Crystal & Case & Theory & Remark & lg(r/s⁻¹) per free surface site at 600 °C, starting from the gas at a pressure of 1 Torr \\
\hline
Si(100)-(2×1) slab fully Cl-capped at the dimers, one Cl per dimer atom & etch step (*Si)2(*SiCl)Si• + IF5(g) → (*Si)2(*SiCl)SiF + IF4(g) (the dangling bond taking F from IF5), 1.18 nm² cell & transition-state theory on rev-vdW-DF2//r2SCAN+rVV10 & r2SCAN+rVV10 missed its lab check on barriers; semilocal DFT tends to lower or remove radicals' barriers & 4.2 \\